Relaxed structures from a DFT study of interstitial Cu at the Te core of the Frank partial of interstitial type in CdTe (F-43m)

They can include metastable forms and reference structures, such as a clean host or a free molecule. Learned potentials proposed many of the starting structures, and made any amorphous part.

The defect in the dipole's cell (Cd312CuTe312, charge -1), relaxed in r2SCAN:
625
Lattice="24.1519 -24.6526 0.0031 23.9229 24.6526 -0.1369 0 0 18.5481" pbc="T T T"
Cd 41.64 2.271 -0.08
Te 33.542 3.311 -0.068
Cd 28.032 4.225 -0.051
Cd 35.851 5.047 -0.066
Te 19.866 7.141 -0.053
Te 28.044 7.082 -0.085
Cd 22.586 8.008 -0.071
Cd 30.719 8.1 -0.11
Te 22.669 10.861 -0.091
Cd 17.407 12.191 -0.068
Cd 25.446 -22.232 0.016
Cd 27.938 -18.443 0.006
Te 27.93 -15.622 -0.013
Cd 30.633 -14.796 0.013
Cd 22.634 -14.662 -0.019
Te 30.627 -11.971 -0.019
Te 22.627 -11.828 -0.025
Cd 33.395 -11.364 -0.034
Cd 25.299 -10.858 -0.023
Te 33.348 -8.506 -0.033
Cd 12.039 -8.144 0.004
Te 25.329 -8.017 -0.03
Cd 36.124 -7.955 -0.018
Cd 19.92 -7.159 -0.035
Cd 28.035 -7.123 -0.028
Te 12.192 -5.323 0.029
Cd 6.744 -5.121 0.002
Te 36.071 -5.076 0.024
Te 19.94 -4.301 -0.044
Te 28.092 -4.271 -0.029
Cd 14.549 -3.573 0.033
Cd 30.832 -3.438 -0.023
Cd 22.615 -3.315 -0.04
Te 6.685 -2.309 -0.011
Te 30.854 -0.551 0.006
Cd 16.916 0.333 0.048
Cd 33.58 0.346 -0.013
Cd 25.341 0.453 -0.037
Te 3.922 1.428 0.035
Te 17.017 3.346 0.025
Te 25.312 3.306 -0.047
Cd 19.738 4.255 -0.025
Te 11.847 8.604 -0.007
Cd 14.687 8.774 -0.003
Te 14.631 11.651 -0.036
Cd 11.799 5.862 0.349
Cd 37.716 1.986 1.061
Cd 40.478 -1.379 2.019
Te 43.097 -2.346 2.122
Te 8.114 1.56 2.092
Cd 15.951 -7.593 2.24
Te 40.223 -5.81 2.187
Cd 42.974 -5.152 2.173
Te 16.038 -4.748 2.179
Cd 8.075 -1.241 2.18
Te 18.575 -0.501 2.247
Te 40.312 1.404 2.218
Cd 5.425 2.384 2.235
Cd 45.526 2.392 2.163
Te 12.877 4.193 2.243
Cd 32.136 4.27 2.248
Te 37.389 4.513 2.234
Cd 39.949 5.765 2.153
Te 23.966 7.077 2.247
Te 32.101 7.171 2.209
Cd 26.668 8.007 2.235
Cd 34.559 8.666 2.156
Te 26.718 10.855 2.213
Te 34.683 11.507 2.174
Cd 21.374 11.87 2.232
Cd 29.385 11.868 2.198
Te 21.404 14.706 2.205
Te 29.423 14.715 2.186
Cd 24.096 15.601 2.195
Cd 32.008 15.91 2.183
Cd 16.071 16.026 2.221
Te 24.093 18.432 2.173
Cd 26.746 19.419 2.181
Cd 24.108 23.235 2.155
Te 24.238 -23.247 2.338
Te 21.393 -19.445 2.304
Cd 24.022 -18.43 2.307
Te 16.002 -16.072 2.305
Te 31.934 -15.803 2.31
Te 23.963 -15.602 2.301
Cd 18.595 -14.895 2.294
Cd 26.628 -14.65 2.306
Te 34.676 -12.364 2.31
Te 18.635 -12.06 2.286
Cd 13.29 -11.79 2.305
Te 26.628 -11.816 2.296
Cd 29.335 -10.957 2.298
Cd 21.251 -10.926 2.289
Te 13.433 -8.96 2.313
Te 37.413 -9.048 2.297
Te 21.293 -8.078 2.284
Te 29.355 -8.116 2.291
Cd 32.104 -7.371 2.28
Cd 23.964 -7.084 2.287
Te 8.134 -5.93 2.315
Cd 10.702 -4.7 2.33
Te 32.131 -4.501 2.296
Te 24.01 -4.234 2.278
Cd 18.548 -3.381 2.289
Cd 26.719 -3.325 2.289
Te 2.815 -2.4 2.319
Te 34.89 -0.885 2.349
Te 26.748 -0.47 2.284
Cd 29.472 0.425 2.321
Cd 21.25 0.48 2.254
Te 21.175 3.341 2.286
Te 29.439 3.291 2.268
Cd 23.905 4.225 2.275
Cd 15.645 4.6 2.273
Te 5.086 5.2 2.289
Cd 7.77 6.021 2.345
Te 15.851 7.535 2.291
Cd 18.593 8.233 2.267
Te 18.647 11.092 2.25
Cd 13.328 12.737 2.283
Cd 34.914 -3.826 2.359
Cd 13.134 -0.398 2.43
Cd 10.543 9.455 2.38
Te 10.71 -1.956 2.703
Cd 37.062 0.025 4.01
Te 39.034 -2.053 4.347
Cd 44.373 -1.42 4.45
Cd 38.899 -4.84 4.507
Te 6.768 -2.215 4.539
Te 14.973 -1.29 4.484
Te 12.076 1.341 4.503
Te 44.267 1.388 4.463
Cd 9.418 2.209 4.531
Te 41.38 5.075 4.48
Te 35.957 7.901 4.477
Cd 30.722 8.093 4.531
Cd 38.487 9.26 4.492
Te 22.683 10.868 4.548
Te 30.756 10.963 4.518
Cd 25.374 11.799 4.533
Cd 33.293 12.29 4.501
Te 25.419 14.641 4.513
Te 17.362 15.001 4.54
Cd 28.081 15.645 4.505
Cd 20.107 15.702 4.522
Te 20.113 18.522 4.491
Te 28.088 18.481 4.49
Cd 22.796 19.411 4.491
Te 22.844 22.238 4.469
Cd 25.608 -22.244 4.599
Te 25.324 -19.42 4.611
Cd 20.069 -18.52 4.619
Cd 27.974 -18.471 4.613
Te 19.994 -15.706 4.615
Te 27.936 -15.642 4.612
Cd 30.636 -14.809 4.614
Cd 22.627 -14.656 4.613
Te 14.689 -12.553 4.627
Te 30.625 -11.98 4.612
Te 22.619 -11.823 4.612
Cd 33.378 -11.313 4.616
Cd 17.239 -11.246 4.609
Cd 25.292 -10.854 4.609
Te 9.496 -9.532 4.634
Te 33.342 -8.47 4.61
Te 17.328 -8.4 4.589
Te 25.327 -8.012 4.607
Cd 36.126 -7.95 4.622
Cd 19.913 -7.176 4.605
Cd 28.034 -7.119 4.608
Cd 6.771 -5.035 4.614
Te 19.959 -4.314 4.592
Te 28.09 -4.267 4.61
Cd 14.707 -4.127 4.578
Cd 30.832 -3.441 4.616
Cd 22.631 -3.308 4.599
Cd 4.098 -1.374 4.621
Te 30.853 -0.552 4.648
Te 22.648 -0.452 4.583
Cd 33.578 0.345 4.629
Cd 17.234 0.465 4.586
Cd 25.36 0.454 4.605
Te 4.11 1.45 4.579
Cd 41.617 2.276 4.559
Te 25.325 3.308 4.589
Te 33.54 3.309 4.573
Te 16.983 3.389 4.592
Cd 28.043 4.226 4.587
Cd 19.715 4.265 4.591
Te 9.108 5.04 4.598
Cd 35.849 5.046 4.577
Cd 11.962 5.402 4.628
Te 19.882 7.148 4.579
Te 28.046 7.082 4.555
Cd 22.6 8.014 4.568
Te 11.84 8.286 4.614
Cd 14.629 8.745 4.597
Te 14.592 11.618 4.599
Cd 17.37 12.165 4.564
Cd 12.049 -8.228 4.658
Te 12.159 -5.418 4.665
Te 36.072 -5.07 4.664
Cu 10.926 -0.994 5.054
Cd 37.709 1.987 5.691
Cd 13.147 -0.473 6.478
Cd 40.473 -1.379 6.664
Te 40.219 -5.814 6.825
Cd 42.97 -5.155 6.813
Te 43.091 -2.348 6.767
Cd 8.087 -1.276 6.822
Cd 45.546 2.391 6.753
Cd 39.946 5.767 6.795
Cd 34.559 8.662 6.804
Te 34.683 11.503 6.825
Cd 29.39 11.882 6.836
Te 21.405 14.705 6.84
Te 29.436 14.732 6.823
Cd 24.097 15.602 6.83
Cd 32.018 15.945 6.801
Te 24.1 18.433 6.807
Cd 26.755 19.419 6.8
Cd 24.123 23.235 6.775
Te 24.26 -23.246 6.876
Te 21.394 -19.446 6.93
Cd 24.022 -18.432 6.915
Te 31.939 -15.817 6.913
Te 23.962 -15.603 6.926
Cd 18.593 -14.895 6.934
Cd 26.626 -14.649 6.916
Te 34.677 -12.387 6.914
Te 18.632 -12.06 6.936
Te 26.625 -11.816 6.925
Cd 29.331 -10.955 6.921
Cd 21.248 -10.926 6.932
Te 37.41 -9.057 6.935
Te 21.29 -8.077 6.928
Te 29.354 -8.114 6.927
Cd 32.103 -7.366 6.936
Cd 23.962 -7.082 6.925
Te 8.155 -5.887 6.922
Te 16.09 -4.789 6.945
Cd 10.714 -4.615 6.939
Te 32.132 -4.497 6.94
Te 24.008 -4.231 6.924
Cd 18.591 -3.384 6.912
Cd 26.718 -3.323 6.93
Te 2.834 -2.399 6.926
Te 18.624 -0.499 6.906
Te 26.745 -0.468 6.937
Cd 21.297 0.487 6.918
Te 40.302 1.403 6.861
Cd 5.388 2.388 6.925
Te 21.188 3.346 6.896
Te 29.438 3.291 6.911
Cd 23.917 4.232 6.903
Cd 32.136 4.269 6.891
Te 37.388 4.51 6.876
Cd 15.636 4.587 6.889
Te 5.096 5.205 6.929
Cd 7.789 6.005 6.866
Te 23.97 7.084 6.89
Te 32.101 7.17 6.853
Te 15.849 7.52 6.901
Cd 26.673 8.015 6.874
Cd 18.591 8.227 6.889
Cd 10.553 9.427 6.865
Te 26.724 10.864 6.854
Te 18.643 11.086 6.879
Cd 21.371 11.868 6.862
Cd 13.326 12.728 6.922
Cd 16.068 16.022 6.857
Te 15.998 -16.069 6.955
Cd 13.296 -11.814 6.959
Te 13.448 -8.983 6.98
Cd 15.975 -7.636 6.955
Cd 34.915 -3.82 7
Te 34.896 -0.879 6.991
Cd 29.47 0.426 6.963
Te 8.078 1.533 6.968
Te 12.881 4.121 6.976
Te 10.753 -1.874 7.43
Cd 37.057 0.029 8.672
Te 14.688 -0.941 8.858
Cd 11.873 5.756 8.938
Te 39.026 -2.06 8.988
Cd 38.896 -4.848 9.146
Cd 44.391 -1.421 9.082
Te 44.301 1.389 9.072
Te 41.39 5.073 9.113
Te 35.961 7.899 9.123
Cd 38.486 9.266 9.146
Cd 33.291 12.325 9.139
Cd 28.076 15.635 9.142
Te 20.123 18.527 9.127
Te 28.076 18.471 9.123
Cd 22.807 19.418 9.124
Te 22.868 22.246 9.098
Cd 25.47 -22.24 9.204
Te 25.295 -19.413 9.237
Cd 20.076 -18.517 9.25
Cd 27.936 -18.444 9.215
Te 27.929 -15.624 9.234
Cd 30.633 -14.803 9.203
Cd 22.63 -14.66 9.244
Te 30.625 -11.977 9.235
Te 22.622 -11.825 9.249
Cd 33.392 -11.368 9.246
Cd 25.294 -10.855 9.242
Te 33.345 -8.51 9.245
Te 25.324 -8.013 9.244
Cd 28.03 -7.12 9.244
Cd 6.766 -5.088 9.242
Cd 14.613 -3.847 9.16
Cd 22.633 -3.31 9.249
Te 6.759 -2.27 9.158
Cd 4.093 -1.401 9.25
Cd 17.199 0.457 9.186
Te 3.951 1.42 9.166
Cd 41.65 2.275 9.178
Te 25.315 3.31 9.231
Te 33.542 3.309 9.215
Te 17.047 3.382 9.178
Cd 28.036 4.228 9.227
Cd 19.785 4.273 9.215
Cd 35.854 5.042 9.221
Te 28.046 7.085 9.195
Te 19.87 7.152 9.216
Cd 22.594 8.017 9.208
Cd 30.721 8.104 9.171
Te 11.849 8.518 9.238
Cd 14.68 8.751 9.199
Te 22.672 10.868 9.186
Te 30.76 10.976 9.156
Te 14.622 11.628 9.236
Cd 25.367 11.795 9.173
Cd 17.397 12.178 9.197
Te 25.413 14.637 9.151
Te 17.371 15.01 9.177
Cd 20.117 15.708 9.159
Te 19.995 -15.703 9.255
Te 14.685 -12.547 9.294
Cd 17.247 -11.269 9.273
Te 9.494 -9.491 9.264
Te 17.356 -8.423 9.285
Cd 12.049 -8.184 9.288
Cd 36.121 -7.96 9.259
Cd 19.927 -7.167 9.254
Te 12.166 -5.355 9.281
Te 36.069 -5.08 9.3
Te 19.957 -4.304 9.25
Te 28.088 -4.268 9.251
Cd 30.829 -3.436 9.256
Te 22.637 -0.452 9.261
Te 30.85 -0.549 9.29
Cd 33.576 0.345 9.268
Cd 25.353 0.457 9.26
Te 9.086 5.226 9.256
Cd 9.172 2.457 9.41
Cd 37.732 1.979 10.357
Te 11.799 2.029 10.973
Cd 13.411 -0.45 11.248
Cd 40.48 -1.38 11.292
Cd 42.973 -5.155 11.447
Te 43.1 -2.348 11.396
Cd 45.519 2.384 11.397
Te 12.976 4.524 11.403
Cd 39.961 5.76 11.432
Cd 34.559 8.685 11.438
Cd 32.032 15.975 11.447
Te 24.098 18.429 11.444
Cd 26.755 19.412 11.443
Cd 24.135 23.232 11.417
Te 24.234 -23.249 11.532
Cd 26.623 -14.646 11.549
Te 40.222 -5.82 11.461
Te 15.987 -4.658 11.515
Cd 7.981 -1.339 11.494
Te 7.685 1.448 11.546
Te 40.34 1.404 11.485
Cd 5.052 2.43 11.534
Te 29.436 3.293 11.548
Cd 23.9 4.221 11.549
Cd 32.134 4.276 11.527
Cd 15.914 4.529 11.525
Te 37.399 4.511 11.516
Cd 7.693 6.116 11.531
Te 23.961 7.074 11.527
Te 32.104 7.179 11.489
Te 15.792 7.463 11.547
Cd 26.666 8.013 11.512
Cd 18.562 8.195 11.533
Te 26.725 10.863 11.49
Te 18.617 11.055 11.522
Te 34.685 11.53 11.458
Cd 21.35 11.849 11.505
Cd 29.391 11.892 11.473
Te 21.394 14.689 11.48
Te 29.449 14.745 11.459
Cd 24.086 15.595 11.469
Cd 16.065 16.015 11.495
Te 21.389 -19.452 11.565
Te 29.177 -19.41 11.555
Cd 24.013 -18.43 11.556
Te 16.013 -16.076 11.593
Te 31.901 -15.739 11.558
Te 23.962 -15.603 11.561
Cd 18.604 -14.893 11.583
Te 34.678 -12.413 11.574
Te 18.643 -12.058 11.599
Te 26.627 -11.814 11.558
Cd 13.285 -11.747 11.606
Cd 29.333 -10.957 11.551
Cd 21.258 -10.925 11.572
Te 37.408 -9.069 11.571
Te 13.421 -8.909 11.633
Te 21.296 -8.076 11.577
Te 29.356 -8.116 11.558
Cd 15.932 -7.518 11.557
Cd 32.105 -7.373 11.556
Cd 23.968 -7.085 11.569
Te 8.182 -5.846 11.567
Cd 10.762 -4.591 11.593
Te 32.131 -4.503 11.571
Te 24.007 -4.235 11.572
Cd 34.914 -3.829 11.635
Cd 18.548 -3.385 11.557
Cd 26.717 -3.327 11.572
Te 2.85 -2.403 11.573
Te 34.889 -0.889 11.627
Te 18.489 -0.494 11.56
Te 26.74 -0.471 11.584
Cd 29.465 0.428 11.605
Cd 21.196 0.468 11.561
Te 21.161 3.334 11.555
Cd 10.534 9.394 11.61
Cd 13.323 12.717 11.553
Te 10.794 -1.736 11.651
Cd 37.059 0.023 13.29
Te 39.035 -2.054 13.62
Cd 44.387 -1.419 13.716
Te 44.302 1.39 13.73
Te 22.862 22.241 13.73
Cd 38.901 -4.841 13.779
Te 14.498 -0.959 13.777
Cd 41.647 2.267 13.828
Te 33.545 3.314 13.847
Te 41.394 5.066 13.755
Te 28.043 7.083 13.829
Te 35.964 7.912 13.752
Cd 22.58 8.004 13.842
Cd 30.718 8.108 13.805
Cd 38.492 9.279 13.77
Te 22.668 10.857 13.821
Te 30.761 10.982 13.791
Cd 25.363 11.79 13.807
Cd 17.352 12.14 13.839
Cd 33.291 12.339 13.773
Te 25.412 14.633 13.786
Te 17.351 14.976 13.813
Cd 28.077 15.629 13.779
Cd 20.095 15.692 13.794
Te 20.113 18.513 13.763
Te 28.079 18.466 13.763
Cd 22.797 19.41 13.76
Cd 25.41 -22.242 13.88
Te 25.278 -19.413 13.883
Cd 20.082 -18.53 13.892
Cd 27.915 -18.435 13.883
Te 20.012 -15.718 13.891
Te 27.906 -15.615 13.881
Cd 30.595 -14.771 13.873
Cd 22.643 -14.662 13.887
Te 14.696 -12.531 13.909
Te 30.621 -11.951 13.878
Te 22.634 -11.828 13.887
Cd 33.388 -11.333 13.876
Cd 17.232 -11.188 13.899
Cd 25.305 -10.861 13.884
Te 9.496 -9.472 13.908
Te 33.347 -8.486 13.878
Te 17.301 -8.336 13.903
Cd 12.014 -8.079 13.939
Te 25.337 -8.02 13.882
Cd 36.128 -7.956 13.894
Cd 19.905 -7.159 13.887
Cd 28.043 -7.126 13.882
Cd 6.772 -5.104 13.9
Te 36.075 -5.076 13.936
Te 19.923 -4.296 13.887
Te 28.094 -4.274 13.886
Cd 14.627 -3.807 13.852
Cd 30.834 -3.442 13.891
Cd 22.604 -3.311 13.883
Te 6.788 -2.281 13.872
Cd 4.115 -1.4 13.895
Te 30.854 -0.553 13.923
Te 22.588 -0.453 13.888
Cd 33.577 0.349 13.902
Cd 17.055 0.377 13.9
Cd 25.313 0.449 13.891
Te 3.887 1.418 13.88
Cd 8.814 2.314 13.933
Te 25.308 3.303 13.868
Te 16.989 3.351 13.903
Cd 28.03 4.225 13.863
Cd 19.746 4.252 13.88
Te 8.885 5.132 13.875
Cd 35.855 5.055 13.852
Cd 11.68 5.35 13.898
Te 19.85 7.134 13.857
Te 11.809 8.236 13.882
Cd 14.606 8.701 13.875
Te 14.574 11.571 13.872
Te 12.107 -5.239 13.98
Te 11.607 1.883 14.089
Cd 11.481 -0.985 14.266
Cd 37.731 1.985 14.961
Cd 40.481 -1.379 15.931
Te 43.102 -2.345 16.033
Cd 24.123 23.233 16.047
Te 40.223 -5.815 16.096
Cd 42.974 -5.153 16.083
Te 40.325 1.404 16.129
Cd 45.517 2.384 16.062
Te 37.397 4.508 16.145
Cd 39.957 5.762 16.066
Te 32.104 7.178 16.12
Cd 26.661 8.009 16.146
Cd 34.558 8.685 16.068
Cd 10.53 9.407 16.148
Te 26.722 10.859 16.124
Te 34.687 11.53 16.085
Cd 21.356 11.854 16.138
Cd 29.388 11.887 16.11
Te 21.395 14.693 16.111
Te 29.443 14.739 16.099
Cd 24.087 15.596 16.101
Cd 16.068 16.02 16.13
Cd 32.027 15.966 16.097
Te 24.093 18.428 16.079
Cd 26.75 19.409 16.081
Te 24.229 -23.248 16.227
Te 21.389 -19.452 16.214
Te 29.18 -19.398 16.21
Cd 24.012 -18.428 16.21
Te 16.011 -16.074 16.219
Te 31.897 -15.716 16.197
Te 23.965 -15.602 16.21
Cd 18.604 -14.897 16.201
Cd 26.628 -14.648 16.217
Te 34.68 -12.4 16.181
Te 18.646 -12.062 16.191
Te 26.631 -11.816 16.207
Cd 13.287 -11.744 16.214
Cd 29.337 -10.958 16.209
Cd 21.26 -10.924 16.203
Te 37.411 -9.062 16.206
Te 13.432 -8.906 16.225
Te 21.297 -8.077 16.196
Te 29.359 -8.117 16.204
Cd 15.915 -7.445 16.224
Cd 32.108 -7.372 16.203
Cd 23.969 -7.088 16.196
Te 8.172 -5.859 16.23
Te 15.931 -4.591 16.245
Te 32.135 -4.502 16.21
Te 24.006 -4.238 16.192
Cd 18.511 -3.374 16.201
Cd 26.716 -3.329 16.201
Te 2.834 -2.407 16.199
Cd 8.054 -1.408 16.236
Te 18.441 -0.492 16.241
Te 26.741 -0.473 16.198
Cd 29.466 0.427 16.232
Cd 21.147 0.457 16.199
Cd 5.048 2.445 16.226
Te 21.154 3.326 16.197
Te 29.436 3.292 16.181
Cd 23.891 4.215 16.184
Cd 32.134 4.275 16.159
Cd 7.695 6.142 16.213
Te 23.957 7.069 16.159
Te 15.807 7.497 16.201
Cd 18.575 8.209 16.182
Te 18.625 11.067 16.157
Cd 13.326 12.723 16.198
Cd 10.692 -4.476 16.335
Cd 34.917 -3.824 16.27
Te 34.897 -0.883 16.257
Te 7.641 1.4 16.254
Cd 15.864 4.557 16.277
Te 12.942 4.67 16.443
Te 10.758 -1.696 16.796
Te 11.998 2.099 16.981
Cd 37.061 0.025 17.93
Cd 9.332 2.496 18.198
Te 39.033 -2.057 18.256
Cd 38.898 -4.845 18.416
Cd 44.388 -1.42 18.356
Te 44.294 1.39 18.388
Te 41.389 5.07 18.391
Te 35.961 7.904 18.381
Cd 38.486 9.272 18.396
Te 30.76 10.972 18.426
Cd 25.362 11.787 18.441
Cd 33.293 12.32 18.406
Te 25.402 14.628 18.421
Cd 28.065 15.621 18.414
Cd 20.123 15.714 18.432
Te 20.124 18.532 18.4
Te 28.05 18.454 18.406
Cd 22.808 19.42 18.4
Te 22.866 22.248 18.372
Te 25.293 -19.406 18.531
Cd 20.076 -18.52 18.534
Te 19.999 -15.707 18.525
Te 14.685 -12.541 18.526
Cd 17.242 -11.252 18.506
Te 9.501 -9.497 18.546
Te 17.346 -8.407 18.476
Cd 4.043 -1.389 18.539
Te 14.337 -0.761 18.461
Te 22.626 -0.458 18.484
Te 9.052 5.256 18.5
Te 17.377 15.021 18.45
